Computed values

When Au on the Ag site (site 1 of 3) in Ag$_5$Cu$_4$ (R3) (Au doping level: 5%) is calculated with PBEsol, the electronic density of states near the Fermi level (within about 0.4 eV) is 0.287 states/eV per atom. When a (11-20) slab of Ca$_2$LuSbO$_6$ (R-3) (5.7 Å thin film) is calculated with optPBE-vdW, the valence band maximum below the vacuum level is 5.61 eV. When a (11-20) slab of ordered NaTaSe$_{0.5}$S$_{1.5}$ (P3m1) (6.8 Å thin film) is calculated with PET-OMAD-S (machine-learned potential), the surface formation energy is 1.21 J/m^2. We ran r2SCAN+D3(BJ) on a (100) slab of BaIn$_2$Ir$_4$Sn$_4$ (I-42m) (10.6 Å thin film) and found that its surface formation energy is 1.93 J/m^2. We ran PBEsol on a (001) slab of Rb$_2$SrSnTe$_4$ (I-42m) (8.0 Å thin film) and found that its theoretical electronic band gap is 1.18 eV. We ran optB86b-vdW on the (311) surface of IrSn2 (Fm-3m) (9.6 Å film) and found that its work function Φ is 4.73 eV. We ran r2SCAN on a (110) slab of Co$_2$NiCu$_2$ (I4mm) (6.9 Å thin film) and found that its net magnetization is 0.89 μB per atom. When SrRh5P2 (Immm) is calculated with r2SCAN, the bulk elastic modulus is 165 GPa. We ran PBEsol on a (11-20) slab of ordered In$_{0.5}$Ga$_{1.5}$NSb (R3m) (5.7 Å thin film) and found that its work function Φ is 4.53 eV. When the (10-11) surface of Ir4Rh (R-3m) (9.3 Å film) is calculated with HSE12s, the theoretical electronic band gap is 0.00 eV. We ran HSE06 on the (100) surface of AgCo2NiF8 (Cmmm) (9.9 Å film) (remark: not the ground state) and found that its net magnetization is 0.75 μB per atom. When Hf on the Y site in Y$_2$BiO$_2$ (I4/mmm) (1 out of 10) is calculated with PBEsol (remark: doubtful), the substitution energy E$_{sub}$ is 1.07 eV. We ran AM05 on a neutral Sb vacancy defect (next to 2 Se and 4 Te) in a sheet of ordered Sb$_2$Se$_{0.5}$Te$_{2.5}$ (supercell size: 20 atoms) and found that its work function Φ is 4.22 eV. We ran PBEsol on Pd$_8$Sn (I4/mmm) and found that its minimum optical phonon frequency ω$_{min}$ at the Γ point (imaginary modes negative) is 116.5 cm^-1. We ran r2SCAN on Cs4LiAg3Ti2Te8 (C2) and found that its electron effective mass m* is 0.92 m_0. When a neutral Y vacancy defect (next to 4 Ge and 3 Pd) in Y$_4$Pd$_3$Ge (Pmm2) (32-atom supercell, elemental reference states) is calculated with r2SCAN+SOC (remark: doubtful: it includes the strain energy of another functional's geometry), the energy of formation is 3.42 eV.